With DFT-r2SCAN, we obtain for EuMnSbF (P4/nmm) an average Bader volume of Eu of 19.6 Å3, an average Bader volume of Mn of 15.5 Å3, an average Bader volume of Sb of 36.7 Å3 and an average Bader volume of F of 13.7 Å3.